compound  symmetry  method  remark  ΔE_mix vs. Pm-3m CoV and Pm-3m CoHf [meV atom⁻¹]
Co2HfV  P4/mmm  TPSS  doubtful: it includes the strain energy of another functional's geometry  66.01